DFT results

At the r²SCAN level, a (100)-oriented surface of CaNbF6 [C2/m] (outermost layer F, subsurface CaNbF4, from the bulk band edges) shows an ionization potential of 4.60 eV.

According to r²SCAN, a neutral C vacancy in TiTaC2 [P4/mmm] (site 1c at 0.5 0.5 0, C-rich) has a defect formation energy (no ionic relaxation) of 1.47 eV and a change in net magnetic moment of 0.0 Bohr magnetons.

At the HSE06 level, a defect pair of an oxygen atom occupying a nitrogen lattice site and a magnesium atom occupying a gallium lattice site in wurtzite gallium nitride [P6_3mc] shows a binding energy (Mg(Ga) (q = -1) + O(N) (q = +1) → (Mg(Ga)–O(N)) (q = 0), positive = bound) of 0.98 eV.

At the HSE06 level, a (11-20)-oriented surface of SrPdTeO6 [P312] (outermost layer 2 O, subsurface O, from the bulk band edges) shows an electron affinity (EA) of 4.90 eV.

At the r2SCAN with HSE06 band edges level, a magnesium atom occupying a gallium lattice site in LiGaSi2O6 [C2/c] (remark: further charges may be stable; The perfect crystal gains by a distortion that a defect or a carrier set off in another calculation, so it is probably unstable at 0 K, and these numbers are for the undistorted form) shows a zero-phonon transition energy for electron capture by the q = 0 defect of 4.60 eV, a Franck–Condon relaxation energy on electron trapping by the 0 charge state of 1.45 eV, an average phonon energy ⟨ħω⟩ for electron trapping at a defect of charge 0 of 82 meV, a Huang–Rhys factor S (lower bound, electron capture, q = 0) of 17.6, a classical barrier for electron capture by multiphonon emission at a center of charge 0 of 1.71 eV and a PL peak position for radiative electron capture by the 0 charge state of 3.15 eV.

At the r²SCAN level, a random alloy of Sr0.886Ba0.114O2 [I4/mmm] (remark: The cell didn't keep the structure that is given, since the atoms of one kind of site moved 0.15 Å together, so its values are those of a distorted form) shows a mean bond length dav(Sr–O) of 2.68 angstrom and a mean bond length dav(Ba–O) of 2.76 angstrom.

According to r2SCAN+rVV10 with HSE06 band edges, hydrogen in an interstitial position in LaGaTe2 [P2_1/m] (remark: further charges may be stable) has a charge-state transition level (+/-) referenced to the VBM of 1.05 eV and a charge-state transition level (+/-) under the CBM of 0.47 eV.

At the r2SCAN with HSE06 band edges level, magnesium in an interstitial position in zirconia [P4_2/nmc] (remark: further charges may be stable) shows a number of unpaired electrons (q = +2) of 0.00 and a number of unpaired electrons (q = +1) of 1.

At the r²SCAN level, the neutral strontium vacancy in SrGaGe [P6_3/mmc] (2b site (0, 0, 0.25), under Sr-rich conditions) shows a ΔEf of 2.36 eV.

According to HSE06, the oxygen vacancy in scheelite-type calcium molybdate (remark: further charges may be stable) has a charge-state transition level (2+/+) referenced to the VBM of 2.46 eV, a charge-state transition level (2+/+) under the CBM of 2.60 eV, a charge-state transition level (+/0) referenced to the VBM of 3.72 eV and a charge-state transition level (+/0) under the CBM of 1.34 eV.

At the r2SCAN+rVV10 level, the (011) surface of Bi2GeS4 [Pnma] (ending in S over BiS) shows an E_surf of 0.37 J/m².

According to r2SCAN with HSE06 band edges, a nitrogen atom occupying an oxygen lattice site in Ag3BiO3 [I4_1] (8b position, fractional coordinates 0.04, 0.91, 0.66) has a zero-phonon transition energy for electron capture by the q = 0 defect of 1.52 eV, a Franck–Condon relaxation energy on electron trapping by the 0 charge state of 0.40 eV, an average phonon energy ⟨ħω⟩ for electron trapping at a defect of charge 0 of 36 meV, a classical barrier for electron capture by multiphonon emission at a center of charge 0 of 0.79 eV, a PL peak position for radiative electron capture by the 0 charge state of 1.12 eV and a spectral width of the emission at T = 300 K (e⁻ capture, initial q = 0) of 0.36 eV.

At the HSE06 level, a lanthanum atom occupying a barium lattice site in rock salt barium oxide [Fm-3m] shows a charge-state transition level (+/0) referenced to the VBM of 3.32 eV and a charge-state transition level (+/0) under the CBM of 0.00 eV.

According to r2SCAN with HSE06 band edges, nitrogen on the molybdenum site in Mg3MoN4 [Pmn2_1] (assuming phase equilibrium with the bulk decomposition products) has a defect formation energy E^f for a mid-gap Fermi level of 7.92 eV.

According to r2SCAN+rVV10 with HSE06 band edges, a manganese atom occupying a thorium lattice site in thorium nitride iodide [P4/nmm] (remark: further charges may be stable) has a number of unpaired electrons (q = +1) of 2, a number of unpaired electrons (q = 0) of 3, a number of unpaired electrons (q = -1) of 4 and a number of unpaired electrons (q = -2) of 5.

According to r2SCAN+rVV10, the (010) surface of SiTe [Cmc21] (ending in Te over Si) has an outward displacement of the outermost Te atoms relative to the slab centre of 0.00 angstrom.

According to r²SCAN, a (101)-oriented surface of YNi2Ge2 [I4/mmm] (outermost layer Y, subsurface Ni and, on the other side, outermost layer Ni, subsurface Ge) has a surface energy γ̄ (mean of top and bottom surfaces) of 1.64 J/m² and a half the trace of the mean surface stress tensor (tensile positive) of 0.7 N/m.

According to r²SCAN, a (103)-oriented surface of LaNi2Ge2 [I4/mmm] (outermost layer Ni, subsurface Ge) has a vacuum work function of 3.81 eV.

At the r2SCAN+rVV10 level, one molybdenum and one tungsten atom with their lattice sites swapped in ordered W0.5Mo0.5S2 [Cmm2] (charge: 0) shows a formation energy of a close antisite pair of 0.01 eV.

According to HSE06, a (110)-oriented surface of LiSr3IrO6 [C2/c] (outermost layer Sr, subsurface O, from the bulk band edges) has an electron affinity (EA) of 1.47 eV.

At the r2SCAN with HSE06 band edges level, a native oxygen interstitial in columbite-type magnesium metavanadate [Pbcn] (remark: further charges may be stable) shows a zero-phonon transition energy for electron capture by the q = +1 defect of 2.01 eV, a Franck–Condon relaxation energy on electron trapping by the +1 charge state of 1.08 eV, an average phonon energy ⟨ħω⟩ for electron trapping at a defect of charge +1 of 69 meV, a Huang–Rhys factor S (lower bound, electron capture, q = +1) of 15.5, a classical barrier for electron capture by multiphonon emission at a center of charge +1 of 0.20 eV and a PL peak position for radiative electron capture by the +1 charge state of 0.94 eV.

According to PBE0, Ga on Zn's site next to S on O's site in wurtzite ZnO [P63mc] has a binding energy (Ga(Zn) (q = +1) + S(O) (q = 0) → (Ga(Zn)–S(O)) (q = +1), positive = bound) of -0.18 eV.

According to HSE06, Ge on La's site next to a vacancy of La in hexagonal La2O3 [P-3m1] (remark: the host may rearrange around Ge_La–v_La(0); Ge_La–v_La can rearrange into a lower defect) has a charge-state transition level (0/2-) referenced to the VBM of 1.34 eV and a charge-state transition level (0/2-) under the CBM of 3.96 eV.

According to r²SCAN, the (10-10) surface of La3MnAlS7 [P63] (ending in S over S and La) has an occupied surface-state energy relative to the VBM of 0.27 eV and an azimuthally averaged tensile surface stress of 1.1 N/m.

At the r²SCAN level, neodymium oxyselenide [P-3m1] shows a distance between the nearest neodymium and oxygen atoms of 2.37 angstrom and a distance between the nearest neodymium and selenium atoms of 3.08 angstrom.

At the r2SCAN+rVV10 level, a (001)-oriented surface of ordered In2Se2.5S0.5 [C2/m] (outermost layer a half layer of Se, subsurface Se and In) shows an azimuthally averaged tensile surface stress of -0.1 N/m.

According to r2SCAN with HSE06 band edges, the oxygen vacancy in La3SbO3 [C2/m] (on the 4i (0.31, 0, 0.59) site) has a charge-state transition level (+/0) referenced to the VBM of 0.57 eV, a charge-state transition level (+/0) under the CBM of 0.72 eV, a charge-state transition level (0/-) referenced to the VBM of 0.65 eV, a charge-state transition level (0/-) under the CBM of 0.65 eV, a charge-state transition level (-/2-) referenced to the VBM of 1.14 eV and a charge-state transition level (-/2-) under the CBM of 0.16 eV.

According to HSE06, the (001) surface of Mg6Sn2Ge [Immm] (ending in Mg2Sn over Mg2Ge, from the bulk band edges) has an electron affinity (EA) of 3.71 eV.

According to r2SCAN+U, ZnVO3 [C2/c] has a volume of 10.8 Å³/atom.

According to r²SCAN, a (010)-oriented surface of La2MgZnS5 [Cmc2_1] (outermost layer S, subsurface S, from the bulk band edges) has an ionization potential of 6.21 eV.

At the r²SCAN level, a (102)-oriented surface of Ti2CoPd [P4/mmm] (outermost layer Ti2CoPd, subsurface Ti2CoPd) shows an E_surf of 1.82 J/m².

According to r²SCAN, an isolated Cr impurity in VNiP [Pnma] (remark: it replaces V; with a chemical potential of -1.41 eV for the replaced atom) has an impurity solution energy relative to its pure element of -0.69 eV.